Computed values

According to r²SCAN+rVV10, the clean NiAl(110) surface with an adsorbed W_6 cluster (most stable structure that is 3D or stands on the surface) has a shortest W-W distance within the cluster of 2.45 Å, a shortest distance to a surface Ni atom of 2.47 Å, a net Bader charge on the cluster of -0.48 e, a net Hirshfeld spin moment on the cluster of 0.0 μB and an adhesion energy against the free cluster frozen in this shape (positive if bound) of 14.14 eV.

According to r²SCAN+rVV10, the m-ZrO₂(1̄11)-supported W_4 cluster (bare support) (most stable structure that is 3D or stands on the surface) has a shortest W-W distance within the cluster of 2.31 Å, a shortest distance to a surface O atom of 2.11 Å, a net Bader charge on the cluster of 0.80 e, a net Hirshfeld spin moment on the cluster of 1.6 μB and an adhesion energy against the free cluster frozen in this shape (positive if bound) of 7.79 eV.

At the r²SCAN+rVV10 level, a 3-atom W cluster on graphene (lowest flat-lying form) shows a shortest W-W distance within the cluster of 2.31 Å, a shortest distance to a surface C atom of 2.20 Å, a net Bader charge on the cluster of 1.23 e, a net Hirshfeld spin moment on the cluster of 1.2 μB and an adhesion energy against the free cluster frozen in this shape (positive if bound) of 1.99 eV.